Calculated properties

When the (Ti_Hf + P_Si) complex in hafnon (hafnium(IV) silicate) (charge -2, spin 1/2, about C1 symmetry, nucleus: Ti with 7 O at 2.05 to 2.55 Å, part of the defect and with the most spin) is calculated with DD-PBE0 on HSE06 geometries (remark: transition-metal guests' couplings missed their lab check; much of the isotropic part may be the PAW potential's error; the orbital term is left out, and may be large), the isotropic ⁴⁷Ti hyperfine coupling a is 48.3 MHz.
When the reaction Rh(EtCp)(chd)* → Rh(chd)* + (EtCp)* on Rh(111) precovered with 1.3 (EtCp) per nm² (1.57 nm² cell, chd: 1,3-cyclohexadiene) is calculated with optB88-vdW//rev-vdW-DF2 (remark: the same calculation in rev-vdW-DF2 missed its lab check on clean surfaces' barriers; the path may rise further; only an estimate, as no saddle converged), the activation barrier from the adsorbed reactant is 0.56 eV.
We ran r²SCAN+rVV10 on a single Mo adatom on two layers of pseudomorphic Pd on W(110) (remark: this method missed its lab check on metal adatoms; the added element's arrangement is assumed; one such structure, met by chance) and found that its adsorption energy from the free atom, once it has entered or rearranged the surface is -4.652 eV.
We ran r²SCAN molecular dynamics on a recoil event initiated on the boron sublattice of boron nitride (hexagonal BN structure, atom with 3 N neighbours, 192 atoms at 0 K, lattice from r2SCAN+rVV10, recoil direction [0.82 0.18 -1 0.92] (69° from a bond), passing 0.7 Å from the B atom 4.3 Å along the path, one run with a 35.7 eV recoil) and found that its distance of the struck atom from its site (at 2.23 fs) is 0.55 Å, its distance of the struck atom from its site (at 3.13 fs) is 0.77 Å, its distance of the struck atom from its site (at 4.53 fs) is 1.09 Å, its distance of the struck atom from its site (at 7.01 fs) is 1.61 Å, its distance of the struck atom from its site (at 10.33 fs) is 2.25 Å and its distance of the struck atom from its site (at 15.37 fs) is 3.08 Å.